Measurements on NbN (phase not stated) find a work function of 3.92 eV. PBE predicts that the anti-NiAs-type niobium nitride(10-10) surface (d_slab = 5.1 Å) has a work function of 2.99 eV.

r2SCAN gives the (10-10) surface of hexagonal ReB2 [P63/mmc] (10.1 Å film) a work function of 4.70 eV.

LDA predicts that the NiFe(100) surface [C2/m] (d_slab = 8.2 Å) has a work function of 4.93 eV.

Experiment gives HfSi2 (Cmcm) a work function of 4.51 eV (298 K). PW91 predicts that the C49 hafnium disilicide(001) surface (d_slab = 9.1 Å) has a work function of 4.18 eV.